We ran r2SCAN meta-GGA on YMg2Zn2 [I4/mmm] and found that its volume per atom is 20.9 A^3/atom.
We ran r2SCAN+rVV10 shifted to the HSE06 gap on RbTlGeS3 [C2/m] and found that its refractive index along the b axis at 589 nm is 2.34, its 589 nm refractive index along an indicatrix axis inclined at 23° to a is 2.39 and its refractive index n for 589 nm light polarised at 57° to the c axis is 2.55.
When monoclinic barium bismuth oxide [No. 12] is calculated with r2SCAN meta-GGA, the single-crystal elastic constant C44 is 32.5 GPa, the single-crystal elastic constant C55 is 62.3 GPa, the single-crystal elastic constant C66 is 34.3 GPa, the single-crystal elastic constant C15 is 5.8 GPa, the single-crystal elastic constant C25 is -12.9 GPa and the single-crystal elastic constant C35 is -10.9 GPa.
When Ca3Ga2 [Immm] is calculated with r2SCAN meta-GGA, the Ga–Ga nearest-neighbor distance is 2.51 Å and the closest Ca–Ga contact distance is 3.18 Å.
When tetragonal NiCo2F6 [No. 136] is calculated with HSE06 hybrid DFT, the calculated minimum direct energy gap is 5.13 eV.
We ran r2SCAN+rVV10 shifted to the HSE06 gap on CsZn5Cl11 [C2/m] and found that its photon energy hν at the 1 per micron onset of direct absorption is 5.61 eV, its calculated E_onset − Eg is 0.31 eV, its photon energy hν at the 10 per micron onset of direct absorption is 6.23 eV, its direct absorption coefficient at 589 nm is 0.00 per μm and its ideal solar cell efficiency η (thickness L = 0.5 μm, direct absorption) is 0.0 %.
When orthorhombic YZr [No. 63] is calculated with r2SCAN meta-GGA, the volume per atom is 27.9 A^3/atom.
We ran r2SCAN meta-GGA on hexagonal Y3Hf3Rh9Si2 [No. 189] and found that its 3p-projected electron count per Si site in the occupied bands is 2.7 and its DOS-weighted average of E − EF over occupied Si 3p states is -4.47 eV.
When rhombohedral Li7PtO6 [No. 146] is calculated with HSE06 hybrid DFT, the maximum absolute site-projected moment within Pt spheres is 0.39 Bohr magnetons.
We ran r2SCAN+rVV10 on Er6MnTe2 [P-62m] (remark: 4f levels left out) and found that its calculated band-gap energy (incl. SOC) is 0.00 eV.
We ran r2SCAN+U on monoclinic Mn3O5F [No. 10] and found that its Bader volume averaged over Mn sites is 7.0 Å3, its Bader volume averaged over O sites is 11.3 Å3 and its Bader volume averaged over F sites is 11.0 Å3.
We ran r2SCAN meta-GGA on tetragonal ZnGaSn2 [No. 123] and found that its Bader partial charge averaged over Zn sites is 0.04 e, its Bader partial charge averaged over Ga sites is -0.03 e and its Bader partial charge averaged over Sn sites is 0.00 e.
When LaMgPt2Si2 [P-3m1] is calculated with r2SCAN meta-GGA, the R at λ = 450 nm is 42 %, the R at λ = 550 nm is 42 %, the R at λ = 633 nm is 45 % and the R at λ = 650 nm is 48 %.
We ran r2SCAN meta-GGA on YAu2Si2 [I4/mmm] and found that its imaginary part of the interband dielectric function at 0.5 eV is 5.7, its imaginary part of the interband dielectric function at 0.75 eV is 28, its imaginary part of the interband dielectric function at 1 eV is 29, its imaginary part of the interband dielectric function at 1.25 eV is 27, its imaginary part of the interband dielectric function at 1.5 eV is 21 and its imaginary part of the interband dielectric function at 2 eV is 17.
We ran HSE06 hybrid DFT on monoclinic Tl2MgV3F12 [No. 12] and found that its calculated band gap is 0.00 eV.
We ran r2SCAN meta-GGA on cubic HfNbMnFe [No. 216] and found that its optical absorption per unit volume of a small spherical particle in water between 400 and 700 nm is 7.8 μm²/μm³ and its optical absorption per unit volume of a small spherical particle in water between 700 and 1350 nm is 3.8 μm²/μm³.
We ran r2SCAN+U shifted to the HSE06 gap on Co2Ti3Sb(PO4)6 [P1] and found that its index of refraction at 55° to the b-axis for a wavelength of 589 nm is 1.89, its refractive index n for 589 nm light polarised at 45° to the c axis is 1.90 and its 589 nm refractive index along an indicatrix axis inclined at 25° to a is 1.93.
We ran r2SCAN meta-GGA on PdPt5 [P4/mmm] and found that its DOS at the Fermi level is 1.69 per eV per atom.
We ran r2SCAN meta-GGA on trigonal CaYPd2Ga2 [No. 164] and found that its Bader volume averaged over Ca sites is 14.3 Å3, its Bader volume averaged over Y sites is 15.1 Å3, its Bader volume averaged over Pd sites is 26.6 Å3 and its Bader volume averaged over Ga sites is 21.0 Å3.
We ran r2SCAN meta-GGA on hexagonal Sc4SnBiN2 [No. 187] and found that its principal EFG component Vzz at the N site is 0.12 ×10²¹ V/m², its asymmetry parameter of the electric field gradient at N is 0.00, its N quadrupolar coupling constant CQ (absolute value) is 0.059 MHz and its max. NQR freq. (N) is 0.044 MHz.
We ran r2SCAN+rVV10 on orthorhombic CaY2Se4 [No. 63] and found that its mh* (∥ c) is 0.31 mₑ, its effective mass of holes in the b direction is 1.3 mₑ and its hole effective mass along the a axis is 3.0 mₑ.
We ran r2SCAN meta-GGA on monoclinic Pt2CuAu [No. 12] and found that its imaginary part of the interband dielectric function at 0.5 eV is 66, its imaginary part of the interband dielectric function at 0.75 eV is 51, its imaginary part of the interband dielectric function at 1 eV is 37, its imaginary part of the interband dielectric function at 1.25 eV is 27, its imaginary part of the interband dielectric function at 1.5 eV is 23 and its imaginary part of the interband dielectric function at 2 eV is 18.
When tetragonal La2Rh4AlSi3 [No. 115] is calculated with r2SCAN meta-GGA, the unscreened Drude plasma energy is 3.83 eV, the smallest principal value of unscreened ħω_p is 2.43 eV, the lowest plasmon frequency is 15.33 eV, the plasmonic figure of merit −ε′/ε″ at 633 nm is 0.13, the percentage of solar radiation absorbed by an opaque slab is 42 % and the luminous transmittance T_lum for a 10 nm thin film is 33 %.
When monoclinic LaY3Sc4O12 [No. 6] is calculated with r2SCAN meta-GGA, the bulk modulus is 175 GPa.
When trigonal BiRu2O6 [No. 162] is calculated with r2SCAN shifted to the HSE06 gap, the ordinary-ray index of refraction at a wavelength of 589 nm is 2.37 and the refractive index nc at 589 nm is 1.92.
We ran r2SCAN+U on triclinic BaCr2(P2O7)2 [No. 2] and found that its electron effective mass is 3.70 mₑ.
When hexagonal ScZrPt4Ga2 [No. 187] is calculated with r2SCAN meta-GGA, the Bader partial charge averaged over Sc sites is 1.73 e, the Bader partial charge averaged over Zr sites is 1.91 e, the Bader partial charge averaged over Pt sites is -1.22 e and the Bader partial charge averaged over Ga sites is 0.62 e.
We ran r2SCAN+U on cubic Na4TlCu3F12 [No. 204] and found that its closest Cu–F contact distance is 1.85 Å, its closest Na–F contact distance is 2.26 Å and its closest Tl–F contact distance is 3.01 Å.
We ran r2SCAN meta-GGA on monoclinic ZrCr5P3 [No. 11] and found that its optical absorption per unit volume of a small spherical particle in water between 400 and 700 nm is 13 μm²/μm³ and its optical absorption per unit volume of a small spherical particle in water between 700 and 1350 nm is 3.9 μm²/μm³.
When monoclinic CaTcCl6 [No. 12] is calculated with r2SCAN+rVV10, the electron effective mass is 8.50 mₑ.
We ran r2SCAN meta-GGA on monoclinic CrFe3As4 [No. 6] and found that its Cr 3d contribution to N(EF) in states per eV per Cr atom is 0.69, its Fe 3d contribution to N(EF) in states per eV per Fe atom is 0.76, its As 4s contribution to N(EF) in states per eV per As atom is 0.027 and its As 4p contribution to N(EF) in states per eV per As atom is 0.22.
When rhombohedral CsLaIn2Cl6 [No. 146] is calculated with r2SCAN + SOC, the valence-band spin-splitting energy is 11 meV and the SOC-induced conduction-band spin splitting is 30 meV.